HSE12 predicts that Sr₂Ir₂AlSi (strontium iridium aluminum silicide) [P4mm] (-3% biaxial strain in the (001) plane) (remark: without LO-TO splitting) has a top zone-centre optical mode of 400 cm^-1.
hybrid DFT (HSE06) gives Ag₂Pb₂S₃ (silver lead sulfide) [C2/m] (on the lattice of Na2Pb2S3) a theoretical lowest direct band-gap energy E_dir of 1.623 eV.